Calculated properties

When an O substitutional (O_Ge) in diamond-cubic Ge (neutral, O relaxed off the site) is calculated with HSE06 (partly with r2SCAN force constants) + T-matrix and Boltzmann transport (remark: the same calculation in r2SCAN missed its lab check; rough, as it's largely extrapolated to long waves; from a small supercell, whose images affect the defect strongly; rough, as an atom is too loosely held to be harmonic; rough, as it relaxed to another structure than r2SCAN's; that move may be an artifact of one k-point; rough, as its distortion may be an artifact of one k-point), the lattice thermal conductivity κ_L (300 K, 1e21 defects/cm³) is 5.96 W/m-K. We ran ωB97M-V/SMD//B3LYP-D4 on the aqueous cleavage of the Ga-O bond of Ga(OH)2(H2O)-OSn(OH)3 (a cluster model of an oxide of In, Ga, Zn or Sn, such as IGZO or ITO) by F⁻ (3 further explicit waters, etchant at 1 mol/L, a path on which the metal first binds the new group) (remark: this method missed its lab check; includes the metal's uptake of water; the metal may hold too few waters; forms with a further bridge, which can be much lower, were left out) and found that its E_elec(RC) rel. to isolated reactants is -149.8 kJ mol⁻¹, its ΔE_elec of TS1 (Ga–F formation, H transfer) vs. separated reactants is -138.5 kJ mol⁻¹, its ΔE_elec (separated reactants → INT, bond intact, new metal-bound group other than H2O) is -177.0 kJ mol⁻¹, its electronic energy of the second transition state (Ga–O bond breaking) with respect to the isolated reactants is -142.2 kJ mol⁻¹ and its electronic energy of the product complex relative to the isolated reactants is -149.7 kJ mol⁻¹. We ran HSE06 hybrid DFT on Al on N's site in wurtzite AlN (space group P63mc) (charge -1, spin 1/2, about Cs symmetry, nucleus: Al with 4 N at 1.86 to 1.90 Å, 4.84 Å from the atom with the most spin, mean of 2 alike) (remark: rough, as it's sensitive to the k-mesh; the isotropic part lacks core polarization) and found that its ²⁷Al isotropic hyperfine coupling constant is 10.6 MHz and its axial part b of the aluminum-27 hyperfine interaction (A∥ = A_iso + 2b) is 1.72 MHz. When an As vacancy near the interface of Al2O3 on cation-terminated In0.5Ga0.5As(001) (7.9 Å into the In0.5Ga0.5As from interface 2, the lower cation-terminated (001) face of In0.5Ga0.5As against Al2O3, at a site bonded to 2 Ga + 2 In, Fermi level at the VBM of In0.5Ga0.5As, against grey As) is calculated with HSE06 hybrid DFT (remark: one site in one model; includes a wider rearrangement of the stack; not checked against measurements), the ΔH_f (q = -2) is 4.73 eV. We ran PBEsol (partly with r2SCAN force constants) + T-matrix and Boltzmann transport on the N vacancy in α-GaN (charge +3, no free-carrier scattering, 1e20 defects/cm³, averaged over directions) (remark: the same calculation in r2SCAN missed its lab check on dopants that give free carriers; the defect's scattering is probably a little low; a lower structure may have been missed; this charge state may not be the stable one) and found that its lattice thermal conductivity (T = 300 K, boundary mean free path Λ_b = 20 nm) is 14.3 W/m-K, its lattice thermal conductivity (T = 300 K, boundary mean free path Λ_b = 100 nm) is 28.8 W/m-K and its lattice thermal conductivity (T = 300 K, boundary mean free path Λ_b = 1000 nm) is 50.6 W/m-K. We ran r2SCAN on r2SCAN+rVV10 geometries on intact adsorbed CO2 on bare TiN(100) (coverage 0.86 per nm²) and found that its work function Φ of the adsorbate/substrate system is 3.55 eV. When C on O's site next to a vacancy of O in monoclinic ZrO2 (space group P21/c) (charge -1, spin 1/2, on the O site with 4 Zr at a mean 2.21 Å and the O site with 3 Zr at a mean 2.09 Å, about C1 symmetry, nucleus: C with 4 Zr at 2.10 to 2.19 Å, part of the defect, 4.38 Å from the atom with the most spin) is calculated with DD-PBE0 on HSE06 geometries, the A_iso(¹³C) is -0.49 MHz, the dipolar part of the ¹³C hyperfine interaction, (A∥ − A_iso)/2 is 3.31 MHz and the net spin within the atom's Voronoi cell is 0.046 electrons. We ran r2SCAN+rVV10 on a surface O atom (bonded to 3 Al; 3.0 Å below the adsorbate-free surface's top heavy atom) beside reacted SiMe3Cl (split into C3H9Si (on O) and Cl (with no bond to the surface)) on amorphous Al2O3 with 7.2 OH per nm² (coverage 0.90 per nm²) (remark: one small patch, and a learned potential made the glass; the surface is metastable, as it has a lower form; other products may be lower) and found that its shortest O–Al bond is 1.74 Å and its largest bonded O–Al distance is 1.87 Å.